DFT results

| Crystal | Symmetry | Case | Functional | Result |
|---|---|---|---|---|
| CaKSrTe<sub>4</sub>Y | R3m, No. 160 | neutral Te-site vacancy (V<sub>Te</sub>), Te-rich | r2SCAN+rVV10 | defect formation energy 1.4 eV |
| AsHgInSe | R3m, No. 160 | - | r2SCAN+rVV10 | net moment 0.0 μB/atom |